Calculated properties

Q: What does r2SCAN give for AuSc$_{16}$Mo$_7$O$_{48}$ (space group Fmmm, orthorhombic)?
A: The bulk elastic modulus is 187 GPa.

Task: estimate the DD-r2SCANH with spin-orbit coupling result for BaCa$_2$Sn$_2$O$_7$ (space group Cmc2$_1$, orthorhombic).
Answer: difference between the lowest direct and fundamental band gaps (E$_{dir}$ − E$_g$) in DD-r2SCANH 0.14 eV